Computed values

| Crystal | Symmetry | System | Functional | Remark | Result |
|---|---|---|---|---|---|
| Sn2PbSi5 | P-42m | -2.25% strain along [001], no Poisson relaxation | DFT-HSE06 | - | calculated band gap 0.36 eV |
| Sc2Rh6B | Fm-3m | - | DFT-PBEsol | - | volume 13.8 Å³ per atom |
| HfNbCGa | P63mc | - | DFT (LDA) | - | formation energy -0.74 eV per atom |
| PdNiBi | P-62m | - | DFT-PBEsol | - | elastic constant C44 15.01 GPa; Poisson's ratio (Hill average) 0.420; longitudinal speed of sound in a polycrystal 3.076 km/s; transverse speed of sound in a polycrystal 1.145 km/s; elastic Debye temperature 149.9 K |
| Cr5W | C2/m | - | DFT-r2SCAN | doubtful: it includes the strain energy of another functional's geometry | formation energy 0.29 eV per atom |
| CaNiRuGe2 | I-4m2 | - | r2SCAN+rVV10 | - | density of states within about 0.4 eV of the Fermi level 0.395 states/eV per atom |
| ordered W0.5Mo0.5 | C2/m | using the TaMo cell parameters | DFT-PBEsol | - | phonon-limited resistivity at 300 K 6.8 μΩ cm |
| Cu2AlGaSe2Te2 | C2 | - | DFT-PBEsol | - | hole mass (harmonic mean over directions) 0.169 m_e; shear modulus (Hill average) 27.54 GPa; Young's modulus (Hill average) 72.12 GPa; highest zone-centre vibration of the computed cell 324.8 cm⁻¹; energy of mixing from CuAlSeTe and CuGaSeTe in the I212121 structure 0.703 meV/atom; Poisson's ratio (Hill average) 0.309 |
| Mg2ZnO3 | Immm | shear strain of +3.6% between the [010] and [100] directions | HSE06+BSE | - | refractive index at 589 nm with excitons 1.964 |
| C15 NbCr2 | Fd-3m | -1.2% [110] uniaxial strain | DFT-PBEsol | - | density of states within about 0.2 eV of the Fermi level 1.155 states/eV per atom; energy relative to the unstrained cell 1.151 meV/atom; uniaxial stress, positive in tension -2.313 GPa |
| Ca3Fe2PbO9 | P-3m1 | using the Ba3Fe2PbO9 cell parameters | r2SCAN+rVV10 | - | magnetic moment 0.53 μB per atom |
| Zn6PbS6Se | R3m | - | DFT-r2SCAN | without LO-TO splitting | highest zone-center phonon 347 cm⁻¹ |